First-principles data

(001)-oriented TlH2PO4 surface in #14, terminated by O over H, O and Tl, from the bulk band edges by HSE06 hybrid DFT → ionization energy 8.0 eV
(210)-oriented cubic HfSrO3 surface in #221, terminated by HfO2 over SrO, from the bulk band edges by HSE06 hybrid DFT → ionization energy 6.1 eV
(001)-oriented Sb3AsTe6 surface in #11, terminated by Te over Sb, Te and Te, from the bulk band edges by r2SCAN+rVV10 → ionization energy 4.5 eV
(101)-oriented Mg2BaO3 surface in #71, terminated by half a plane of Ba over O, from the bulk band edges by r2SCAN meta-GGA → ionization energy 3.3 eV